DFT results

When manganese bismuth (P63/mmc, no. 194) (no spin) is calculated with RPBE, the average DOS within approximately ±0.4 eV of the Fermi level is 1.235 states/eV per atom.
We ran r2SCAN+rVV10 on ScB7N8 (Imm2, no. 44) and found that its average DOS within approximately ±0.4 eV of the Fermi level is 0.104 states/eV per atom.
We ran PBE on Ti4TaZr3Si8 (Pmm2, no. 25) and found that its average DOS within approximately ±0.4 eV of the Fermi level is 0.571 states/eV per atom.
We ran PBEsol on Bi2Al2Pb3BaO12 (I4mm, no. 107) (on the lattice of BaPb3Al2Nb2O12) and found that its average DOS within approximately ±0.4 eV of the Fermi level is 0.043 states/eV per atom.
When Mn2LiO3 (C2/c, no. 15) is calculated with PBE (remark: not the ground state), the average DOS within approximately ±0.4 eV of the Fermi level is 0.352 states/eV per atom, the spin polarization around the Fermi energy is -21.68 % and the maximum spin magnetic moment on a single atom is 4.015 μ_B.
When Mo2Ba3O7 (I4/mmm, no. 139) (on the lattice of Ba3Zr2O7) is calculated with PBEsol, the average DOS within approximately ±0.4 eV of the Fermi level is 0.391 states/eV per atom.
We ran r2SCAN+rVV10 on Ir2Hg2O7 (Fd-3m) (remark: doubtful: the average over energy may be far from the value at the Fermi level itself, and can even change the other way) and found that its average DOS within approximately ±0.4 eV of the Fermi level is 0.567 states/eV per atom.
We ran r2SCAN on In6N5P (P3m1, no. 156) (-1.6% biaxial strain in the (0001) plane) and found that its average DOS within approximately ±0.4 eV of the Fermi level is 0.060 states/eV per atom, its elastic strain energy is 6.507 meV/atom and its average in-plane stress (tensile positive) is -3.750 GPa.
We ran PBEsol on NbTa2TiO8 (Immm, no. 71) and found that its average DOS within approximately ±0.4 eV of the Fermi level is 0.520 states/eV per atom.
We ran r2SCAN on CrFePtNi (Pmm2) (-0.75% biaxial strain in the (100) plane) and found that its average DOS within approximately ±0.4 eV of the Fermi level is 0.763 states/eV per atom, its maximum spin magnetic moment on a single atom is 3.121 μ_B, its elastic strain energy is 1.769 meV/atom and its average in-plane stress (tensile positive) is -2.932 GPa.
We ran PBE on Ni4Pd4PtFe3 (Pmm2, no. 25) (+1.5% shear strain between [100] and [010]) and found that its average DOS within approximately ±0.4 eV of the Fermi level is 0.950 states/eV per atom, its spin polarization around the Fermi energy is -58.31 %, its maximum spin magnetic moment on a single atom is 3.202 μ_B, its elastic strain energy is 0.951 meV/atom and its shear stress τ is 1.562 GPa.
When AlBP2 (C2/m, no. 12) (-1% uniaxial strain along [010]) is calculated with rev-vdW-DF2, the average DOS within approximately ±0.4 eV of the Fermi level is 0.088 states/eV per atom, the elastic strain energy is 1.189 meV/atom and the σ (uniaxial, tension positive) is -2.457 GPa.
We ran r2SCAN+rVV10 on Pt3ZrSe8 (P2/m, no. 10) (at 6 GPa) and found that its average DOS within approximately ±0.4 eV of the Fermi level is 0.244 states/eV per atom.
We ran PBE on VBiCa3O7 (I4mm, no. 107) and found that its average DOS within approximately ±0.4 eV of the Fermi level is 0.190 states/eV per atom, its spin polarization around the Fermi energy is 62.69 % and its maximum spin magnetic moment on a single atom is 0.930 μ_B.
When TaZr3Hf2N6 (P3m1, no. 156) (-4.5% biaxial strain in the (0001) plane) is calculated with PBE, the average DOS within approximately ±0.4 eV of the Fermi level is 0.327 states/eV per atom, the elastic strain energy is 93.92 meV/atom and the average in-plane stress (tensile positive) is -30.29 GPa.
When ReMoW2S8 (P3m1, no. 156) (at 2 GPa) is calculated with GFN1-xTB (tight binding) (remark: doubtful: it relaxed to a cell whose proportions differ from the given one's by over 8%), the average DOS within approximately ±0.4 eV of the Fermi level is 0.221 states/eV per atom.
We ran PBEsol on MoCrBi4 (C2) (+3% uniaxial strain along [001]) and found that its average DOS within approximately ±0.4 eV of the Fermi level is 0.791 states/eV per atom, its maximum spin magnetic moment on a single atom is 3.107 μ_B, its elastic strain energy is 6.209 meV/atom and its σ (uniaxial, tension positive) is 2.717 GPa.
When spinel V3O4 (+1.2% biaxial strain in the (001) plane) is calculated with PBEsol, the average DOS within approximately ±0.4 eV of the Fermi level is 0.851 states/eV per atom, the spin polarization around the Fermi energy is 60.12 %, the maximum spin magnetic moment on a single atom is 2.024 μ_B, the elastic strain energy is 2.065 meV/atom and the average in-plane stress (tensile positive) is -0.003 GPa.
We ran PBEsol on HfTi2W3N6 (P3m1) (-2% biaxial strain in the (0001) plane) and found that its average DOS within approximately ±0.4 eV of the Fermi level is 0.348 states/eV per atom, its elastic strain energy is 17.38 meV/atom and its average in-plane stress (tensile positive) is -14.50 GPa.
When NiCo2RuSi8 (R3m, no. 160) (-2% biaxial strain in the (10-10) plane) is calculated with LAK, the average DOS within approximately ±0.4 eV of the Fermi level is 0.300 states/eV per atom.
We ran r2SCAN on CrNbW2N4 (P3m1, no. 156) (+2% biaxial strain in the (0001) plane, other dimensions held) and found that its average DOS within approximately ±0.4 eV of the Fermi level is 0.504 states/eV per atom, its elastic strain energy is 19.77 meV/atom and its average in-plane stress (tensile positive) is 15.29 GPa.
When InAgPBr (P2/m, no. 10) is calculated with PBEsol, the average DOS within approximately ±0.4 eV of the Fermi level is 0.282 states/eV per atom.
We ran PBE+D3(BJ) on Mo3ReS5Se3 (Pm) (-0.75% biaxial strain in the (001) plane) (remark: doubtful: the cell may not be fully relaxed) and found that its average DOS within approximately ±0.4 eV of the Fermi level is 0.275 states/eV per atom, its elastic strain energy is 3.121 meV/atom and its average in-plane stress (tensile positive) is -1.325 GPa.
When Chevrel-phase TlMo6Se8 is calculated with SCAN, the average DOS within approximately ±0.4 eV of the Fermi level is 0.452 states/eV per atom.
We ran r2SCAN on ordered W0.375Mo0.625N (P3m1, no. 156) (+2.4% uniaxial strain along [0001]) and found that its average DOS within approximately ±0.4 eV of the Fermi level is 0.363 states/eV per atom, its elastic strain energy is 11.52 meV/atom and its σ (uniaxial, tension positive) is 15.38 GPa.
We ran PBEsol on Ti3Mo3C2N4 (P-3m1) (+3.6% shear strain between [11-20] and [1-100]) and found that its average DOS within approximately ±0.4 eV of the Fermi level is 0.458 states/eV per atom, its elastic strain energy is 6.633 meV/atom and its shear stress τ is 5.893 GPa.
When Ti5SnN6 (C2/m) is calculated with AM05, the average DOS within approximately ±0.4 eV of the Fermi level is 0.458 states/eV per atom.
We ran r2SCAN on ordered TiTa1.5Nb0.5N3 (P-6m2, no. 187) and found that its average DOS within approximately ±0.4 eV of the Fermi level is 0.337 states/eV per atom.
When Mo3TaS4Se4 (P3m1, no. 156) (-1% biaxial strain in the (0001) plane) is calculated with rev-vdW-DF2, the average DOS within approximately ±0.4 eV of the Fermi level is 0.221 states/eV per atom, the elastic strain energy is 3.195 meV/atom and the average in-plane stress (tensile positive) is -2.422 GPa.
We ran r2SCAN on ordered CuS0.5Te0.5 (Cm, no. 8) and found that its average DOS within approximately ±0.4 eV of the Fermi level is 0.712 states/eV per atom.
We ran PBE on Si3P4 (I-43d) (remark: doubtful) and found that its average DOS within approximately ±0.4 eV of the Fermi level is 0.260 states/eV per atom.
When NaSi5 (P-421m) is calculated with PBEsol+D3(BJ) (remark: doubtful: the k-mesh, or the interpolation on it, may be too coarse), the average DOS within approximately ±0.4 eV of the Fermi level is 0.235 states/eV per atom.